formula, space group, theory, result
Sr3Si2O7, "I4/mmm, #139", r²SCAN, mass density 5.39 g/cc; energy relative to the most stable decomposition products 250 meV/atom; E_coh 5.92 eV per atom
BaFeP2O8, "C2/m, #12", r2SCAN+U, enthalpy of formation -2.5 eV per atom